First-principles data

r²SCAN gives BaN2 (#15) a maximum atomic magnetic moment μ_max of 0.22 Bohr magnetons, a μ_0M_s of 0.00 T, a Fermi-level spin polarization magnitude of 0.00 % and an energy gain of the FM state over the most stable alternative spin configuration of -28 meV per magnetic atom.